DFT results

| Formula | Space group | System | lab value | Theory | Remark | Result |
|---|---|---|---|---|---|---|
| BaLu2V2O7 | Imm2 | - | - | DFT (r2SCAN) | - | maximum local spin moment 1.800 Bohr magnetons |
| orthorhombic CaMnSnO4 | Imma, No. 74 | +3% uniaxial strain along [100] | - | MACE-MPA-0 (machine-learned potential) | - | E(ε) − E(0) 4.423 meV atom⁻¹; tension-positive uniaxial stress 3.303 GPa |
| LuAgSeTe | R3m | - | - | RPBE | - | theoretical direct gap Eg,dir 1.878 eV |
| tetragonal RhNiAl2 | P4/mmm, No. 123 | - | - | DFT-PBE | - | softest optical mode frequency at q = 0 (negative if unstable) 145.0 cm-1 |
| CoMo | R-3m | - | - | DFT-PBEsol | not the ground state; doubtful | spin polarization near the Fermi level -3.17 % |
| orthorhombic KScHf2O6 | Amm2, No. 38 | - | - | DFT-PBEsol | - | cell volume per atom 14 Å³ per atom |
| tetragonal zirconium(IV) silicate | P-4m2, No. 115 | at 5 GPa | ZrSiO4 (body-centred tetragonal, I41/amd) at ambient pressure: band gap = 6.5 eV (approximate experimental value) | PBE0@PBE | - | theoretical electronic band gap 4.5 eV |
| sinoite (disilicon dinitride oxide) | - | +3% biaxial strain in the (001) plane, other dimensions held | - | DFT (LDA) | without LO-TO splitting | highest-frequency Γ mode without LO–TO splitting 1004 cm-1 |
| trigonal ordered Hg0.5Zn0.5Te | P3m1, No. 156 | - | - | DFT-PBE | doubtful: it includes the strain energy of another functional's geometry | ΔEf -0.3 eV atom⁻¹ |
| hexagonal TiMoSe2Te2 | P-6m2, No. 187 | on the lattice of WMoSe2Te2 | - | DFT-PBEsol | - | density of states within about 0.2 eV of the Fermi energy 0.549 states/eV per atom |
| trigonal NbMoN2 | P-3m1, No. 164 | -1% uniaxial strain along [0001] | - | PET-OMAD-S (machine-learned potential) | - | cell volume per atom 10 Å³ per atom |
| tetragonal InGaAl2N4 | P-42m, No. 111 | +1% biaxial strain in the (001) plane, other dimensions held | - | PBE0 | - | theoretical direct gap Eg,dir 3.712 eV |
| tetragonal InGa2P2As | I-4m2, No. 119 | - | - | DFT-PBE | - | cell volume per atom 24 Å³ per atom |
| orthorhombic ordered W0.8Mo0.2 | Fmmm, No. 69 | -0.5% biaxial strain in the (100) plane | - | DFT-PBE | - | a 3.192 angstrom; cell length b 4.478 angstrom; c-axis length 22.39 angstrom; theoretical density 17.25 g/cc; average distance from each atom to its closest neighbor 2.746 angstrom; shortest W–neighbor distance in the first coordination shell 2.744 angstrom |
| face-centered cubic gold | - | -2.25% biaxial strain in the (001) plane | - | DFT-PBEsol | doubtful | E(ε) − E(0) 4.050 meV atom⁻¹ |
| trigonal elemental selenium | P3121, No. 152 | +2% uniaxial strain along [0001] | - | optB88-vdW | - | softest optical mode frequency at q = 0 (negative if unstable) 115.3 cm-1 |